Computed values

formula; case; method; remark; q_Bader(Pd) [e]; Hirshfeld-partitioned spin magnetization on Pd [μ_B]; total magnetization [μ_B]; nearest-neighbor Pd–B distance [angstrom]
single Pd atom on suspended h-BN monolayer containing one Stone-Wales (5-7-7-5) defect; adsorption site on approach from below; r²SCAN+rVV10; the atom heals the defect; -0.36; 0.00; 0; 2.01